Computed values

Task: estimate the r2SCAN+rVV10 with HSE06 band edges result for Im-3m Li(100) on F-43m AlP(100) (remark: this method failed a lab check: a barrier's change between two metals on one substrate).
Answer: n-type Schottky barrier height 0.35 eV and p-type Schottky barrier height 1.92 eV

Q: What does r2SCAN+rVV10 give for Cu₃AsS₄ (110) (Pmn2₁) on a ScVO₄ (110) (I4₁/amd) substrate?
A: The work of separation (WoS) is 0.34 J/m^2, the shortest nearest-neighbor distance across the interface is 2.07 Å and the potential step due to the interface dipole is -0.22 eV.

Q: What does r2SCAN with HSE06 band edges give for the ZnO (101̄0)/TiH₂ interface (remark: this method failed its lab check)?
A: The n-type Schottky barrier height is -0.24 eV and the p-type Schottky barrier height is 2.74 eV.

Task: estimate the r2SCAN with HSE06 band edges result for the InP (110)/Mg interface (remark: this method failed a lab check: a barrier's change between two contacts on one III–V crystal; this method failed a lab check: a barrier's change between two nitrides or other such compounds on Si or Ge).
Answer: n-type Schottky barrier height 0.03 eV and p-type Schottky barrier height 1.31 eV

Q: What does r²SCAN give for the GaN (0001)/Ti interface?
A: The γ_int is -5.37 J/m^2.

Q: What does r2SCAN+rVV10 give for the In (101)/Sn-ended CaSnO₃ (010) interface (remark: this method failed its lab check)?
A: The interfacial cleavage energy is 1.19 J/m^2, the adhesion work (no more than twice the surface energy of the metal) is 1.03 J/m^2 and the wetting angle θ is 0 °.

Task: estimate the a dielectric-dependent hybrid with spin–orbit coupling result for the KTa₀.₅Nb₀.₅O₃/SrSnO₃ interface grown on LaScO₃(001).
Answer: barrier height for holes going from the first layer to the second layer 0.636 eV, calculated bandgap of the first layer 3.169 eV and calculated bandgap of the second layer 4.255 eV

Task: estimate the r2SCAN+rVV10 result for MoO₃ (100) (Pnma) on a BaI₂ (100) (Pnma) substrate.
Answer: work of separation (WoS) 0.16 J/m^2, shortest nearest-neighbor distance across the interface 3.21 Å and potential step due to the interface dipole 0.33 eV